{"compound": "a-SiO₂ with a surface OH coverage of 4.1 per nm²", "system": "reaction [C4H7O2]* + HfCl4 → Cl* + [C4H7O2]HfCl3 at a full inhibitor layer of butanoic acid (bound by nPrCOOH + OH* → C4H7O2* + H2O; 3.4 per nm²), 1.45 nm² periodic slab, gas held at 10 Pa", "method": "transition-state theory on rev-vdW-DF2//r2SCAN+rVV10", "remark": "not checked against measurements; an unconfirmed saddle; one patch of a glass that a learned potential made; the separated products may be too high; the slab has a lower form; with estimated vibrations", "log10 of the net rate per site in s⁻¹ at 150 °C, ignoring competing reactions": -5.2, "log10 of the net rate per site in s⁻¹ at 250 °C, ignoring competing reactions": -2.5, "log10 of the net rate per site in s⁻¹ at 350 °C, ignoring competing reactions": -2.2}